Calculated properties

amorphous HfO2 film on amorphous SiO2, O atom (bonded to 3 Hf at 1.99 to 2.24 Å; 3.6 Å from the defect's centre; 3.1 Å into the amorphous HfO2 from the interface) at interstitial O (charge +2; 5.4 Å into the amorphous HfO2 from the interface) in a stack
functional: PBEsol ΔSCF on HSE06 geometries
remark: atoms' shifts narrowly missed their lab check; one small model of the interface; includes a wider rearrangement of the stack
ΔE_B(O 1s) relative to the same atom in the defect-free system: 0.13 eV
initial-state O 1s binding energy shift relative to the same atom in the defect-free structure: 0.07 eV
ΔE_B^final(O 1s), screening term only, vs. the same atom without the defect: 0.06 eV

baddeleyite (zirconia), C on the O site complexed with Y on the Zr site, charge +3, on the O site with 3 Zr at 2.05 to 2.16 Å, atom: O with 1 C at 1.30 Å, 2 Zr at 2.27 to 2.57 Å and 1 Y at 2.29 Å, 1.3 Å from the defect
functional: PBEsol ΔSCF on r2SCAN geometries
remark: such values missed their lab check
O 1s BE shift referenced to the same crystallographic site in the pristine host: 3.49 eV
ΔE_B(O 1s) relative to the perfect-crystal O site average: 3.27 eV